First-principles data

cubic InP (space group F-43m, #216), substitutional Er on the In site
functional: r2SCAN+rVV10
distance between Er and its nearest neighbor P in the 0 charge state: 2.64 Å
off-center distance of the Er dopant, charge state 0: 0.13 Å

GaAl3P4 (space group P-43m), Er on Al's site, an ordered alloy
functional: DD-RSH-CAM
distance between Er and its nearest neighbor P in the 0 charge state: 2.63 Å
off-center distance of the Er dopant, charge state 0: 0.02 Å